DFT results

r2SCAN ΔSCF on r2SCAN+rVV10 geometries gives a C atom (in C4H11N2Sb; bonded to 2 H and N) of the adsorbed product of the step O-Sb(NMe2)2* + H → O-Sb(NMe2)(NMeCH2)* + H2 (earlier: Sb(NMe2)3 binds at O-H and loses NMe2 as HNMe2) on hydroxylated α-cristobalite SiO2(101) (single silanols, 4.9 OH/nm²) (areal coverage of 0.61 per square nanometer) (remark: its lab check passed, but had no case like this; the product may have lower forms; less sure, as electrons probably drifted into a level that the hole pulls down; about the mean of a spin-split line) a binding energy Eb of the carbon 1s level with respect to the vacuum level of the surface without adsorbates (calibrated to one measured line) of 290.19 eV.

r2SCAN ΔSCF on r2SCAN+rVV10 geometries gives a C atom (bonded to O and Co, and to O of the surface) of intact adsorbed CoCp(CO)2 on bare monoclinic HfO2(-111) (coverage 0.76 per nm²) (remark: its lab check passed, but had no case like this; less sure, as electrons probably drifted into a level that the hole pulls down) a binding energy Eb of the carbon 1s level with respect to the vacuum level of the surface without adsorbates (calibrated to one measured line) of 292.12 eV.

HSE06 ΔSCF on r2SCAN+rVV10 geometries gives a C atom (bonded to 3 H and C) of intact adsorbed EtSH on hydroxylated (1-102) surface of α-Al2O3 with OH coverages of 4.1 nm⁻² (terminal) and 4.1 nm⁻² (bridging) (areal coverage of 0.82 per square nanometer) (remark: its lab check passed, but had no case like this; at best metastable, as a reacted form is lower) a binding energy Eb of the carbon 1s level with respect to the vacuum level of the surface without adsorbates (calibrated to one measured line) of 290.18 eV.